Calculated properties

compound & space group & system & theory & remark & result \\
\hline
4H-SiC(0001) slab whose top-layer Si atoms are each capped with a single H & - & etch step (*C)3Si• + CH2F2(g) → (*C)3SiF + CH2F(g) (the dangling bond taking F from CH2F2), 0.98 nm² cell & HSE06-D3(BJ)//r2SCAN+rVV10 & this method missed its lab check on barriers; on the hexagonally stacked one of this polytype's two terraces; semilocal DFT tends to lower or remove radicals' barriers & activation energy E_a with respect to the adsorbed reactant state 0.99 eV; transition-state energy minus the sum of the isolated reactant energies 0.84 eV; activation energy of the reverse reaction starting from the adsorbed products 2.36 eV; overall energy barrier (largest increase from any state to a subsequent one, including desorption) 0.99 eV \\
Si (elemental silicon) & - & Se_Si–Cl_i complex, charge 0, spin 1/2, about Cs symmetry, nucleus: Si with 4 Si at 2.36 to 2.37 Å, 5.84 Å from the atom with the most spin, mean of 2 alike & HSE06 & probably depends on the cell's size; sensitive to the k-mesh & net spin within the atom's Voronoi cell 0.005 electrons; local s-channel spin population (PAW-sphere projection) 0.002 electrons; integrated p spin density inside the atomic PAW sphere 0.001 electrons \\
hydroxylated MgO(111), 13.1 bridging OH/nm² & - & etch step *Mg + *OH + HF(g) + H2O(g) → *Mg-F + H2O(g) + H2O(g) (HF turning OH into H2O, with H2O as the proton's relay), 0.91 nm² cell & r2SCAN+rVV10 & - & calculated initial thin-slab band gap including surface states 3.22 eV; calculated electronic gap of the thin product slab (surface states included, no gas-phase products present) 3.28 eV \\
the reaction MoO2Br2* → MoO2Br* + Br* on Mo(110) precovered with 10.7 NH per nm² & - & 1.12 nm² cell & optB88-vdW//rev-vdW-DF2 & the same calculation in rev-vdW-DF2 missed its lab check on clean surfaces' barriers; the layer rearranges into a higher form than its reference, and a lower one may exist & intrinsic activation energy of the surface step, from the adsorbed reactant 0.78 eV; energy of the activated complex relative to the reactant in the gas phase -2.28 eV; transition-state energy relative to that on the clean surface, both referenced to the gas phase 2.84 eV \\
quartz-type germanium oxide & - & Ar_i defect, with the pure elements as reservoirs & r2SCAN with HSE06 band edges & a lower state may be missing; not checked against measurements & formation energy (E_F = E_g/2) 2.74 eV; favored charge state for the Fermi level at the gap center 0.00 e \\
CuAl2 & I4/mcm & free-standing 0.8 nm thick (100) film, 8 atomic layers, both faces Al-terminated and cut 1.09 Å above the next Al layer, with 3.5 N atoms/nm² adsorbed in an ordered layer on the top face & r2SCAN & partly reconstructed from the ideal cut & relaxed interlayer distance between layers 1 and 2 from the top 0.956 Å; relaxed interlayer distance between layers 2 and 3 from the top 1.249 Å; relaxed interlayer distance between layers 3 and 4 from the top 0.734 Å \\
PtF6 + CH3CH2I + H2 thermal ALD of Pt on an Pt(111) substrate, reactants dosed in the order listed & - & doses: 10 Pa for 2 s then 100 Pa for 10 s then 100 Pa for 10 s, with 5 s purges & a mean-field microkinetic model on RPBE//rev-vdW-DF2 (worse than guessing on published processes) & this model missed its lab check; no growth of Pt; that may be false, as this functional puts deposition too far uphill & net Pt atom uptake per ALD cycle at 100 °C -0.053 atoms/nm² \\
chlorine substituting for oxygen in amorphous InGaZnO4 with a low density of 4.75 g/cm³ & - & - & HISS & a learned potential made the glass; not checked against measurements; the sites that gave a value needn't be typical & standard deviation over sites of the reaction energy for filling the O vacancy from ½Cl2 (charge 0 when empty, +1 when filled, Fermi level at the CBM) 0.45 eV \\
amorphous Ga2O3 & - & O atom (bonded to 3 Ga; 2.69 Å from the defect) (the higher in coupling of 2 such) at an O vacancy holding one H (charge +1; as H on metal; the missing O was bonded to 3 Ga; nearest metals Ga at 2.0 Å, Ga at 2.0 Å, Ga at 2.2 Å, Ga at 3.1 Å and Ga at 3.3 Å) & HSE06 on r2SCAN geometries & such values missed their lab check; a learned potential made the glass & nuclear quadrupole coupling constant C_Q of ¹⁷O 6.49 MHz \\
amorphous In-Ga-Zn oxide (In:Ga:Zn = 2:1:3) & - & O atom (bonded to 4 Zn; to 3 Zn without the defect; 2.88 Å from the defect) at an O vacancy holding two H (charge 0; as two H on metals; the missing O was bonded to 3 In and 1 Zn; nearest metals In at 2.0 Å, In at 2.1 Å, Zn at 2.5 Å, In at 2.6 Å and Zn at 3.2 Å) & r2SCAN & not checked against measurements; a learned potential made the glass; with the core hole its sign may differ & initial-state O 1s core-level binding energy shift relative to the O average in the defect-free film 0.20 eV; initial-state contribution to the O 1s binding energy shift, referenced to the same atom with no defect present 0.18 eV \\
InAlP2, P-4m2 phase, with 3.12% of P replaced by O (6.8 × 10^20 cm^-3) & - & ordered alloy, periodic array of neutral dopants, at the undoped r2SCAN lattice, no spin-orbit coupling & TASK on r2SCAN geometries & not checked against measurements & calculated mean energy of the second-lowest majority-spin in-gap impurity band relative to the VBM 2.16 eV; calculated minimum energy of the second-lowest majority-spin defect band within the gap, measured from the valence-band edge 2.07 eV; calculated top of the second-lowest majority-spin impurity band in the gap above the valence band edge 2.29 eV; filled fraction of the second-lowest in-gap impurity band (majority spin) 0.0 %; O-projected weight of the second-lowest majority-spin impurity band within the bandgap 5 %; projection of the second-lowest majority-spin in-gap impurity band onto the atoms adjacent to O 45 % \\
amorphous In-Ga-O with In:Ga = 2:1 & - & O atom (bonded to 3 In at 2.06 to 2.08 Å), defect-free, quenched sample 7 & HSE06 on r2SCAN geometries & such values missed their lab check; a learned potential made the glass & nuclear quadrupole coupling constant C_Q of ¹⁷O 6.01 MHz \\
intermediate in the gas-phase ligand metathesis Rh(CH3)F5 + Al(CH3)3 → Rh(CH3)2F4 + Al(CH3)2F & - & quartet, whose only reacting bonds are the old Al-C and the new Al-F, off the path & ωB97X-D3(BJ) & - & distance between the Rh and F atoms whose bond is broken in the reaction 2.92 Å; MBO(Rh–F) for the bond broken during the reaction 0.04; distance between the Al and C atoms whose bond is broken in the reaction 1.95 Å; MBO(Al–C) for the bond broken during the reaction 1.13; Rh–C distance (bond formed in the reaction) 5.06 Å; MBO(Rh–C) for the bond formed during the reaction 0.00 \\
fluorinated α-Al2O3(0001), with 10.2 F per nm² & - & ligand transfer F* + AlCl(CH3)2 → CH3* + AlFCl(CH3), which hands CH3 to a top Al atom (originally bonded to 2 O and 2 F), 1.37 nm² cell & rev-vdW-DF2//r2SCAN+rVV10 & not checked against measurements; the starting site has a lower form & E(most strongly bound state found) − E(separated reactants) -1.94 eV; energy of the separated products relative to the most strongly bound state found 1.63 eV \\
alpha-quartz silicon dioxide & P3221 & Ge_Si–V_O complex, net spin 1 μB at charge +1 and 0 μB at charge 0, in a metastable form at charge 0 & HISS & one charge is never the lowest (negative U); such values missed their lab check & reorganization energy in charge state +1, from the optimized geometry of charge state 0 1.54 eV; S (q = +1, from the q = 0 geometry) 44; effective vibrational energy ħΩ of the charge +1 state along the +1/0 configuration coordinate 29 meV; reorganization energy in charge state 0, from the optimized geometry of charge state +1 1.65 eV; S (q = 0, from the q = +1 geometry) 45; effective vibrational energy ħΩ of the charge 0 state along the +1/0 configuration coordinate 31 meV \\
GaN(0001) with three F for every four top Ga atoms, after adsorption of 7.6 HF per nm² & - & removal of one surface atom as GaF3(g), 1.05 nm² cell & HSE06//r2SCAN+rVV10 & not checked against measurements; a rebuilt layer, which a real surface needn't reach; an upper bound; the polar slab has an unscreened field & lowest-energy removal cost among the sites examined, any ligands taken off the surface 1.83 eV \\